First-principles data

* In<sub>3</sub>PAs<sub>2</sub> [P3m1], point defect V<sub>P</sub><sup>×</sup>, 24-atom cell, from the pure elements: PBE (remark: doubtful: it includes the strain energy of another functional's geometry) formation energy E<sub>f</sub> 1.9 eV
* L12 Ni3Fe [Pm-3m], (111) surface, 4.0 Å film: PBEsol γ<sub>surf</sub> 2.3 J/m^2
* zinc cadmium sulfide Zn<sub>2</sub>CdS<sub>3</sub> [Cmc2<sub>1</sub>]: PBE mean electronic dielectric constant ε<sub>∞</sub> 5.951, orientationally averaged refractive index in the long-wavelength limit 2.439
* W<sub>2</sub>Nb<sub>2</sub>S<sub>5</sub>Se<sub>3</sub> [P3m1], vanadium atom occupying a W lattice site (next to 3 S and 3 Se), 25% V: LDA density of states within about 0.4 eV of the Fermi energy 0.452 states/eV per atom, spin polarization near E<sub>F</sub> -2.70 %, total magnetization of the cell 0.611 Bohr magnetons, maximum atom-resolved spin moment 0.546 Bohr magnetons
* SD-Li<sub>2</sub>PNO<sub>2</sub>, point defect V<sub>N</sub><sup>×</sup>, 48-atom cell, from the pure elements: PBE+D3 (remark: doubtful: it includes the strain energy of another functional's geometry) formation energy E<sub>f</sub> 4.1 eV
* thortveitite-type copper pyrophosphate (110) surface, 5.2 Å film: PBE magnetic moment 0.2 Bohr magnetons per atom
* intermetallic Fe<sub>5</sub>Ni<sub>2</sub> (100) surface [C2/m], 12.2 Å film: PBEsol mean nearest-neighbour (NN) spacing 2.402 Å, distance between the top and bottom atomic planes of the slab 11.29 Å, min. internuclear distance 2.339 Å
* SnTiS<sub>3</sub>Se [P3m1], point defect Se<sub>Sn</sub><sup>×</sup>, 24-atom cell, from the pure elements: r2SCAN+rVV10 (remark: doubtful: it includes the strain energy of another functional's geometry) formation energy E<sub>f</sub> 2.4 eV
* 4H hexagonal silver (0001) surface, 16.3 Å film: LDA (remark: doubtful: the k-mesh, or the interpolation on it, may be too coarse) density of states within about 0.2 eV of the Fermi energy 0.292 states/eV per atom
* intermetallic PtNiAl<sub>2</sub> (100) surface [P2<sub>1</sub>], 9.5 Å film: PBE (remark: doubtful: it includes the strain energy of another functional's geometry) γ<sub>surf</sub> 1.5 J/m^2
* WMo2, (110) film, about 9 Å thick, with Re for the outermost Mo: PBEsol density of states within about 0.2 eV of the Fermi energy 0.946 states/eV per atom
* C40 VSi2 [P6422], (0001) surface, 4.2 Å film: PBEsol (remark: doubtful: it includes the strain energy of another functional's geometry) γ<sub>surf</sub> 2.4 J/m^2